First-principles data

trigonal AsCdLiSSr (space group P3̄m1, #164) | r2SCAN+rVV10 | K0: 51 GPa
RbPrSe4 (space group P4/nbm) | r2SCAN+rVV10 | K0: 37 GPa
Ho3Cu3AlSi2 (space group Cmc21) | r2SCAN | K0: 97 GPa
Tc5Al4Ge6 (space group I4) | r2SCAN | K0: 186 GPa